First-principles data

According to r²SCAN + spin-orbit coupling, monoclinic BaYAlTe₄ (P2₁/m) has a valence-band spin splitting Δ_v of 0.00 meV, a valence-band spin-splitting strength α_v of 0.00 eV Å, a conduction-band spin splitting of 0.00 meV and a spin-splitting strength α in the conduction band of 0.00 eV Å.

At the r²SCAN + spin-orbit coupling level, orthorhombic RbHSeO₄ (P2₁2₁2₁) shows a valence-band spin splitting Δ_v of 4 meV and a conduction-band spin splitting of 0.00 meV.

At the r²SCAN + spin-orbit coupling level, orthorhombic C₆H₅BrN₂O₂ (Pna2₁) shows a valence-band spin splitting Δ_v of 1 meV and a conduction-band spin splitting of 0.00 meV.

At the r²SCAN + spin-orbit coupling level, Cs5AuBi2 (R-3m) shows a valence-band spin splitting Δ_v of 0.00 meV, a valence-band spin-splitting strength α_v of 0.00 eV Å, a conduction-band spin splitting of 0.00 meV and a spin-splitting strength α in the conduction band of 0.00 eV Å.

At the r²SCAN + spin-orbit coupling level, BeS (P63mc) shows a valence-band spin splitting Δ_v of 0.00 meV and a conduction-band spin splitting of 0.00 meV.

According to r²SCAN + spin-orbit coupling, rhombohedral NaScIn₂Br₆ (R3) has a valence-band spin splitting Δ_v of 0.00 meV, a valence-band spin-splitting strength α_v of 0.06 eV Å and a conduction-band spin splitting of 0.00 meV.

At the r²SCAN + spin-orbit coupling level, cubic Cs₄CaHg₃F₁₂ (Im3̄m) shows a valence-band spin splitting Δ_v of 0.00 meV, a valence-band spin-splitting strength α_v of 0.00 eV Å, a conduction-band spin splitting of 0.00 meV and a spin-splitting strength α in the conduction band of 0.00 eV Å.

At the r²SCAN + spin-orbit coupling level, triclinic C₆H₁₂N₆O₁₀Zn (P1̄) shows a valence-band spin splitting Δ_v of 0.00 meV, a valence-band spin-splitting strength α_v of 0.00 eV Å, a conduction-band spin splitting of 0.00 meV and a spin-splitting strength α in the conduction band of 0.00 eV Å.

According to r²SCAN + spin-orbit coupling, SrTiTeO6 (P312) has a valence-band spin splitting Δ_v of 2 meV and a conduction-band spin splitting of 0.00 meV.

At the r²SCAN + spin-orbit coupling level, monoclinic K₂Cu₄Sc₄S₉ (C2/m) shows a valence-band spin splitting Δ_v of 0.00 meV, a valence-band spin-splitting strength α_v of 0.00 eV Å, a conduction-band spin splitting of 0.00 meV and a spin-splitting strength α in the conduction band of 0.00 eV Å.

According to r²SCAN + spin-orbit coupling, cubic Y₃Bi₅O₁₂ (I4̄3m) has a valence-band spin splitting Δ_v of 0.00 meV and a conduction-band spin splitting of 0.00 meV.

According to r²SCAN + spin-orbit coupling, soluble anhydrite (CaSO₄) (P6₂22) has a valence-band spin splitting Δ_v of 0.00 meV and a conduction-band spin splitting of 0.00 meV.

According to r²SCAN + spin-orbit coupling, monoclinic BaMoO₃(SeO₃) (P2₁/c) has a valence-band spin splitting Δ_v of 0.00 meV, a valence-band spin-splitting strength α_v of 0.00 eV Å, a conduction-band spin splitting of 0.00 meV and a spin-splitting strength α in the conduction band of 0.00 eV Å.

According to r²SCAN + spin-orbit coupling, Ba5As2OSe (Cmc21) has a valence-band spin splitting Δ_v of 9 meV, a valence-band spin-splitting strength α_v of 0.33 eV Å and a conduction-band spin splitting of 0.00 meV.

At the r²SCAN + spin-orbit coupling level, KS3 (P21/c) shows a valence-band spin splitting Δ_v of 0.00 meV, a valence-band spin-splitting strength α_v of 0.00 eV Å, a conduction-band spin splitting of 0.00 meV and a spin-splitting strength α in the conduction band of 0.00 eV Å.

According to r²SCAN + spin-orbit coupling, monoclinic SrPt₂S₄ (P2₁/m) has a valence-band spin splitting Δ_v of 0.00 meV, a valence-band spin-splitting strength α_v of 0.00 eV Å, a conduction-band spin splitting of 0.00 meV and a spin-splitting strength α in the conduction band of 0.00 eV Å.

At the r²SCAN + spin-orbit coupling level, AlTaO4 (I41/a) shows a valence-band spin splitting Δ_v of 0.00 meV, a valence-band spin-splitting strength α_v of 0.00 eV Å, a conduction-band spin splitting of 0.00 meV and a spin-splitting strength α in the conduction band of 0.00 eV Å.

According to r²SCAN + spin-orbit coupling, cubic MgHg₃Te₄ (P4̄3m) has a valence-band spin splitting Δ_v of 4 meV and a conduction-band spin splitting of 0.00 meV.

At the r²SCAN + spin-orbit coupling level, monoclinic K₂Pb₂Se₂S (C2/m) shows a valence-band spin splitting Δ_v of 0.00 meV, a valence-band spin-splitting strength α_v of 0.00 eV Å, a conduction-band spin splitting of 0.00 meV and a spin-splitting strength α in the conduction band of 0.00 eV Å.

According to r²SCAN + spin-orbit coupling, triclinic AgIBr (P1̄) has a valence-band spin splitting Δ_v of 0.00 meV, a valence-band spin-splitting strength α_v of 0.00 eV Å, a conduction-band spin splitting of 0.00 meV and a spin-splitting strength α in the conduction band of 0.00 eV Å.

According to r²SCAN + spin-orbit coupling, KTl2CdCl5 (Immm) has a valence-band spin splitting Δ_v of 0.00 meV, a valence-band spin-splitting strength α_v of 0.00 eV Å, a conduction-band spin splitting of 0.00 meV and a spin-splitting strength α in the conduction band of 0.00 eV Å.

According to r²SCAN + spin-orbit coupling, hexagonal Ta₆O₁₃(TeO₃)₂ (P6₃/m) has a valence-band spin splitting Δ_v of 0.00 meV, a valence-band spin-splitting strength α_v of 0.00 eV Å, a conduction-band spin splitting of 0.00 meV and a spin-splitting strength α in the conduction band of 0.00 eV Å.

According to r²SCAN + spin-orbit coupling, rhombohedral Na₃Cu₃As₂ (R3̄m) has a valence-band spin splitting Δ_v of 0.00 meV, a valence-band spin-splitting strength α_v of 0.00 eV Å, a conduction-band spin splitting of 0.00 meV and a spin-splitting strength α in the conduction band of 0.00 eV Å.

According to r²SCAN + spin-orbit coupling, monoclinic Li₂AgI₃ (Cc) has a valence-band spin splitting Δ_v of 0.00 meV, a valence-band spin-splitting strength α_v of 0.06 eV Å and a conduction-band spin splitting of 0.00 meV.